Formula; Space group; Method; Shear modulus [GPa]; Young's modulus [GPa]; Poisson ratio; Density [g/cm³]; Hydrostatic bulk modulus [GPa]; Universal anisotropy index
Mn5Se8; P-3m1; r2SCAN meta-GGA; 23.8; 59.1; 0.24; 5.34; 35.7; 0.64